First-principles data

Crystal & Space group & Method & Bulk modulus [GPa] \\
\hline
Sr2SbBr & I41/amd & SevenNet-0 (machine-learned potential) & 43 \\
KAgLa$_2$Cd$_2$F$_{12}$ & P$\bar{6}$ & PET-MAD-S 1.6 (machine-learned potential) & 86 \\
ZrCuGa & F-43m & GGA-PBEsol & 125 \\
Ru4NiAl5 & P4/mmm & MACE-MPA-0 (machine-learned potential) & 184 \\
Sn$_5$GeSe$_6$ & C2/m & GGA-PBEsol & 56 \\
RhCo$_4$ & P$\bar{6}$m2 & PET-OMat-S (machine-learned potential) & 174 \\
Cd5ZnS5Se & Cm & MACE-MPA-0+D3(BJ) (machine-learned potential) & 57 \\
Pb$_6$Se$_5$Te & C2/m & GGA-PBEsol & 52 \\